DFT results

With r²SCAN, we obtain for Nb₄CuGa (#97) a density of 8.444 g/cm³, a mean nearest-neighbour distance of 2.640 angstrom, an a of 6.241 angstrom, a c lattice constant of 5.099 angstrom and a mean distance d_avg of the 15 nearest atoms from the Nb site of 3.048 angstrom.